Simulation summary

FrVTe2 (francium vanadium telluride) (C2/c), (001) slab, 11.3 Å thin film
functional: HSE06
remark: doubtful
ionization energy: 4.55 eV